Relaxed structures from a DFT study of the solute Ge on the (100) surface of Cu (Fm-3m); unreconstructed, with the step along [011], on the vicinal (9 -1 1) surface with terraces 11.4 Å wide, one Ge per 7.6 Å of step

They can include metastable forms, forms that only their symmetry keeps from distorting, and reference structures, such as a clean host or a free molecule. Many lattices were held, and may come from another functional.

A slab (80 Cu and 1 Ge atoms), relaxed in PBEsol with the first 39 atoms held:
81
Lattice="7.5721 0 0 3.786 11.4974 0 0 0 24.2" pbc="T T F"
Cu 1.262 2.078 5.507
Cu 3.786 2.078 5.507
Cu 6.31 2.078 5.507
Cu 3.786 4.571 5.898
Cu 6.31 4.571 5.898
Cu 8.834 4.571 5.898
Cu 3.786 7.065 6.29
Cu 6.31 7.065 6.29
Cu 8.834 7.065 6.29
Cu 3.786 9.558 6.682
Cu 6.31 9.558 6.682
Cu 8.834 9.558 6.682
Cu 2.524 0.554 7.074
Cu 5.048 0.554 7.074
Cu 7.572 0.554 7.074
Cu 2.524 3.048 7.466
Cu 5.048 3.048 7.466
Cu 7.572 3.048 7.466
Cu 2.524 5.541 7.857
Cu 5.048 5.541 7.857
Cu 7.572 5.541 7.857
Cu 5.048 8.034 8.249
Cu 7.572 8.034 8.249
Cu 10.096 8.034 8.249
Cu 5.048 10.528 8.641
Cu 7.572 10.528 8.641
Cu 10.096 10.528 8.641
Cu 1.262 1.524 9.033
Cu 3.786 1.524 9.033
Cu 6.31 1.524 9.033
Cu 3.786 4.017 9.425
Cu 6.31 4.017 9.425
Cu 8.834 4.017 9.425
Cu 3.786 6.511 9.816
Cu 6.31 6.511 9.816
Cu 8.834 6.511 9.816
Cu 3.786 9.004 10.208
Cu 6.31 9.004 10.208
Cu 8.834 9.004 10.208
Cu 0.001 0.001 10.609
Cu 5.047 0.001 10.609
Cu 6.31 11.49 10.608
Cu 2.524 2.474 10.997
Cu 5.049 2.484 11.006
Cu 7.571 2.484 11.006
Cu 2.524 4.977 11.382
Cu 5.053 4.978 11.375
Cu 7.567 4.978 11.375
Cu 2.524 7.488 11.771
Cu 5.05 7.477 11.775
Cu 7.57 7.477 11.775
Cu 5.047 9.979 12.185
Cu 7.573 9.979 12.185
Cu 10.096 9.989 12.182
Cu 1.266 0.953 12.596
Cu 3.782 0.953 12.596
Cu 6.31 0.956 12.591
Cu 1.262 3.46 12.951
Cu 3.786 3.46 12.951
Cu 6.31 3.463 12.974
Cu 3.785 5.944 13.321
Cu 6.31 5.931 13.341
Cu 8.835 5.944 13.321
Cu 3.783 8.44 13.72
Cu 6.31 8.442 13.716
Cu 8.837 8.44 13.72
Cu 3.786 10.974 14.197
Cu 6.31 10.985 14.2
Cu 8.834 10.974 14.197
Cu 2.524 1.969 14.518
Cu 5.057 1.95 14.501
Cu 7.563 1.95 14.501
Cu 5.046 4.434 14.897
Cu 7.574 4.434 14.897
Ge 2.524 4.411 15.057
Cu 5.057 6.913 15.243
Cu 7.563 6.913 15.243
Cu 2.524 6.882 15.259
Cu 10.096 9.348 15.587
Cu 5.048 9.365 15.586
Cu 7.572 9.365 15.586

A slab (80 Cu and 1 Ge atoms), relaxed in PBEsol with the first 39 atoms held:
81
Lattice="7.5721 0 0 3.786 11.4974 0 0 0 24.2" pbc="T T F"
Cu 1.262 2.078 5.507
Cu 3.786 2.078 5.507
Cu 6.31 2.078 5.507
Cu 3.786 4.571 5.898
Cu 6.31 4.571 5.898
Cu 8.834 4.571 5.898
Cu 3.786 7.065 6.29
Cu 6.31 7.065 6.29
Cu 8.834 7.065 6.29
Cu 3.786 9.558 6.682
Cu 6.31 9.558 6.682
Cu 8.834 9.558 6.682
Cu 2.524 0.554 7.074
Cu 5.048 0.554 7.074
Cu 7.572 0.554 7.074
Cu 2.524 3.048 7.466
Cu 5.048 3.048 7.466
Cu 7.572 3.048 7.466
Cu 2.524 5.541 7.857
Cu 5.048 5.541 7.857
Cu 7.572 5.541 7.857
Cu 5.048 8.034 8.249
Cu 7.572 8.034 8.249
Cu 10.096 8.034 8.249
Cu 5.048 10.528 8.641
Cu 7.572 10.528 8.641
Cu 10.096 10.528 8.641
Cu 1.262 1.524 9.033
Cu 3.786 1.524 9.033
Cu 6.31 1.524 9.033
Cu 3.786 4.017 9.425
Cu 6.31 4.017 9.425
Cu 8.834 4.017 9.425
Cu 3.786 6.511 9.816
Cu 6.31 6.511 9.816
Cu 8.834 6.511 9.816
Cu 3.786 9.004 10.208
Cu 6.31 9.004 10.208
Cu 8.834 9.004 10.208
Cu 3.785 11.493 10.606
Cu 6.311 11.493 10.606
Cu 8.834 11.495 10.603
Cu 2.523 2.482 11.001
Cu 5.048 2.485 11.002
Cu 7.573 2.482 11.001
Cu 2.524 4.975 11.378
Cu 5.048 4.983 11.378
Cu 7.572 4.975 11.378
Cu 2.527 7.476 11.767
Cu 5.048 7.484 11.768
Cu 7.569 7.476 11.767
Cu 5.048 9.984 12.191
Cu 7.582 9.983 12.206
Cu 10.086 9.983 12.206
Cu 1.262 0.948 12.588
Cu 3.784 0.954 12.586
Cu 6.312 0.954 12.586
Cu 1.262 3.451 12.956
Cu 3.788 3.457 12.956
Cu 6.308 3.457 12.956
Cu 3.787 5.945 13.333
Cu 6.309 5.945 13.333
Cu 8.834 5.929 13.334
Cu 3.79 8.428 13.717
Cu 6.306 8.428 13.717
Cu 8.834 8.405 13.708
Cu 3.803 10.979 14.214
Cu 6.293 10.979 14.214
Ge 8.834 11.076 14.421
Cu 2.514 1.962 14.498
Cu 5.048 2.006 14.522
Cu 7.582 1.962 14.498
Cu 2.526 4.424 14.864
Cu 5.048 4.447 14.865
Cu 7.57 4.424 14.864
Cu 2.527 6.892 15.244
Cu 7.569 6.892 15.244
Cu 5.048 6.904 15.251
Cu 5.048 9.343 15.597
Cu 7.562 9.336 15.592
Cu 10.106 9.336 15.592

A slab (80 Cu and 1 Ge atoms), relaxed in PBEsol with the first 39 atoms held:
81
Lattice="7.5721 0 0 3.786 11.4974 0 0 0 24.2" pbc="T T F"
Cu 1.262 2.078 5.507
Cu 3.786 2.078 5.507
Cu 6.31 2.078 5.507
Cu 3.786 4.571 5.898
Cu 6.31 4.571 5.898
Cu 8.834 4.571 5.898
Cu 3.786 7.065 6.29
Cu 6.31 7.065 6.29
Cu 8.834 7.065 6.29
Cu 3.786 9.558 6.682
Cu 6.31 9.558 6.682
Cu 8.834 9.558 6.682
Cu 2.524 0.554 7.074
Cu 5.048 0.554 7.074
Cu 7.572 0.554 7.074
Cu 2.524 3.048 7.466
Cu 5.048 3.048 7.466
Cu 7.572 3.048 7.466
Cu 2.524 5.541 7.857
Cu 5.048 5.541 7.857
Cu 7.572 5.541 7.857
Cu 5.048 8.034 8.249
Cu 7.572 8.034 8.249
Cu 10.096 8.034 8.249
Cu 5.048 10.528 8.641
Cu 7.572 10.528 8.641
Cu 10.096 10.528 8.641
Cu 1.262 1.524 9.033
Cu 3.786 1.524 9.033
Cu 6.31 1.524 9.033
Cu 3.786 4.017 9.425
Cu 6.31 4.017 9.425
Cu 8.834 4.017 9.425
Cu 3.786 6.511 9.816
Cu 6.31 6.511 9.816
Cu 8.834 6.511 9.816
Cu 3.786 9.004 10.208
Cu 6.31 9.004 10.208
Cu 8.834 9.004 10.208
Cu 2.524 0.001 10.606
Cu 3.787 11.496 10.609
Cu 8.833 11.496 10.609
Cu 2.524 2.479 11.001
Cu 5.046 2.482 11
Cu 7.574 2.482 11
Cu 2.524 4.968 11.381
Cu 5.047 4.977 11.383
Cu 7.573 4.977 11.383
Cu 2.524 7.47 11.761
Cu 5.052 7.481 11.77
Cu 7.568 7.481 11.77
Cu 5.05 9.982 12.184
Cu 7.57 9.982 12.184
Cu 10.096 9.982 12.193
Cu 1.262 0.939 12.596
Cu 3.786 0.939 12.596
Cu 6.31 0.952 12.589
Cu 1.264 3.447 12.959
Cu 3.784 3.447 12.959
Cu 6.31 3.452 12.954
Cu 3.784 5.948 13.334
Cu 8.837 5.948 13.334
Cu 6.31 5.953 13.326
Cu 3.787 8.44 13.696
Cu 8.833 8.44 13.696
Cu 6.31 8.456 13.732
Cu 3.786 10.983 14.211
Cu 6.31 10.958 14.208
Cu 8.834 10.983 14.211
Cu 2.524 1.946 14.496
Cu 5.049 1.962 14.492
Cu 7.572 1.962 14.492
Cu 2.524 4.444 14.86
Cu 5.048 4.437 14.852
Cu 7.572 4.437 14.852
Cu 5.056 6.9 15.236
Cu 7.564 6.9 15.236
Cu 2.524 6.94 15.25
Cu 5.037 9.35 15.617
Cu 7.583 9.35 15.617
Ge 10.096 9.415 15.693

A slab (81 Cu and 1 Ge atoms), relaxed in PBEsol with the first 39 atoms held:
82
Lattice="7.5721 0 0 3.786 11.4974 0 0 0 24.2" pbc="T T F"
Cu 1.262 2.078 5.507
Cu 3.786 2.078 5.507
Cu 6.31 2.078 5.507
Cu 3.786 4.571 5.898
Cu 6.31 4.571 5.898
Cu 8.834 4.571 5.898
Cu 3.786 7.065 6.29
Cu 6.31 7.065 6.29
Cu 8.834 7.065 6.29
Cu 3.786 9.558 6.682
Cu 6.31 9.558 6.682
Cu 8.834 9.558 6.682
Cu 2.524 0.554 7.074
Cu 5.048 0.554 7.074
Cu 7.572 0.554 7.074
Cu 2.524 3.048 7.466
Cu 5.048 3.048 7.466
Cu 7.572 3.048 7.466
Cu 2.524 5.541 7.857
Cu 5.048 5.541 7.857
Cu 7.572 5.541 7.857
Cu 5.048 8.034 8.249
Cu 7.572 8.034 8.249
Cu 10.096 8.034 8.249
Cu 5.048 10.528 8.641
Cu 7.572 10.528 8.641
Cu 10.096 10.528 8.641
Cu 1.262 1.524 9.033
Cu 3.786 1.524 9.033
Cu 6.31 1.524 9.033
Cu 3.786 4.017 9.425
Cu 6.31 4.017 9.425
Cu 8.834 4.017 9.425
Cu 3.786 6.511 9.816
Cu 6.31 6.511 9.816
Cu 8.834 6.511 9.816
Cu 3.786 9.004 10.208
Cu 6.31 9.004 10.208
Cu 8.834 9.004 10.208
Cu 2.524 0.01 10.611
Cu 5.049 0.001 10.61
Cu 7.571 0.001 10.61
Cu 2.524 2.492 11.005
Cu 5.049 2.485 11.008
Cu 7.571 2.485 11.008
Cu 2.524 4.974 11.387
Cu 5.048 4.974 11.387
Cu 7.572 4.974 11.387
Cu 2.524 7.472 11.775
Cu 5.049 7.479 11.78
Cu 7.572 7.479 11.78
Cu 5.054 9.975 12.162
Cu 7.566 9.975 12.162
Cu 10.096 9.974 12.186
Cu 1.263 0.97 12.591
Cu 3.785 0.97 12.591
Cu 6.31 0.955 12.596
Cu 1.252 3.445 12.978
Cu 3.796 3.445 12.978
Cu 6.31 3.438 12.98
Cu 3.785 5.942 13.342
Cu 6.31 5.946 13.337
Cu 8.835 5.942 13.342
Cu 3.782 8.442 13.725
Cu 8.838 8.442 13.725
Cu 6.31 8.458 13.729
Cu 3.853 10.949 14.141
Cu 8.767 10.949 14.141
Cu 6.31 10.969 14.181
Cu 2.524 1.949 14.509
Cu 5.034 1.955 14.592
Cu 7.586 1.955 14.592
Cu 2.524 4.434 14.869
Cu 5.05 4.444 14.874
Cu 7.57 4.444 14.874
Cu 2.524 6.937 15.248
Cu 5.046 6.916 15.239
Cu 7.574 6.916 15.239
Cu 5.048 9.363 15.612
Cu 7.573 9.363 15.612
Cu 10.096 9.432 15.625
Ge 6.31 0.377 15.959

A slab (81 Cu and 1 Ge atoms), relaxed in PBEsol with the first 39 atoms held:
82
Lattice="7.5721 0 0 3.786 11.4974 0 0 0 24.2" pbc="T T F"
Cu 1.262 2.078 5.507
Cu 3.786 2.078 5.507
Cu 6.31 2.078 5.507
Cu 3.786 4.571 5.898
Cu 6.31 4.571 5.898
Cu 8.834 4.571 5.898
Cu 3.786 7.065 6.29
Cu 6.31 7.065 6.29
Cu 8.834 7.065 6.29
Cu 3.786 9.558 6.682
Cu 6.31 9.558 6.682
Cu 8.834 9.558 6.682
Cu 2.524 0.554 7.074
Cu 5.048 0.554 7.074
Cu 7.572 0.554 7.074
Cu 2.524 3.048 7.466
Cu 5.048 3.048 7.466
Cu 7.572 3.048 7.466
Cu 2.524 5.541 7.857
Cu 5.048 5.541 7.857
Cu 7.572 5.541 7.857
Cu 5.048 8.034 8.249
Cu 7.572 8.034 8.249
Cu 10.096 8.034 8.249
Cu 5.048 10.528 8.641
Cu 7.572 10.528 8.641
Cu 10.096 10.528 8.641
Cu 1.262 1.524 9.033
Cu 3.786 1.524 9.033
Cu 6.31 1.524 9.033
Cu 3.786 4.017 9.425
Cu 6.31 4.017 9.425
Cu 8.834 4.017 9.425
Cu 3.786 6.511 9.816
Cu 6.31 6.511 9.816
Cu 8.834 6.511 9.816
Cu 3.786 9.004 10.208
Cu 6.31 9.004 10.208
Cu 8.834 9.004 10.208
Cu 0.002 0.004 10.613
Cu 2.522 0.004 10.613
Cu 5.048 -0.001 10.597
Cu 2.525 2.483 11.007
Cu 5.048 2.485 11.012
Cu 7.571 2.483 11.007
Cu 2.523 4.976 11.386
Cu 5.048 4.973 11.388
Cu 7.573 4.976 11.386
Cu 2.522 7.473 11.779
Cu 5.048 7.484 11.765
Cu 7.575 7.473 11.779
Cu 5.048 9.979 12.18
Cu 7.573 9.983 12.177
Cu 10.096 9.983 12.177
Cu 3.791 0.95 12.587
Cu 6.305 0.95 12.587
Cu 1.262 0.958 12.605
Cu 1.262 3.45 12.974
Cu 3.778 3.451 12.974
Cu 6.318 3.451 12.974
Cu 3.789 5.946 13.33
Cu 6.307 5.946 13.33
Cu 8.834 5.931 13.35
Cu 3.786 8.442 13.718
Cu 6.31 8.442 13.718
Cu 8.834 8.448 13.715
Cu 3.786 10.954 14.186
Cu 6.31 10.954 14.186
Cu 8.834 10.98 14.195
Cu 2.568 1.902 14.541
Cu 7.528 1.902 14.541
Cu 5.048 1.956 14.507
Cu 5.048 4.431 14.873
Cu 2.571 4.47 14.927
Cu 7.525 4.47 14.927
Cu 2.525 6.924 15.244
Cu 5.048 6.895 15.238
Cu 7.571 6.924 15.244
Cu 5.048 9.349 15.593
Cu 7.575 9.368 15.589
Cu 10.093 9.368 15.589
Ge 1.262 2.967 16.225
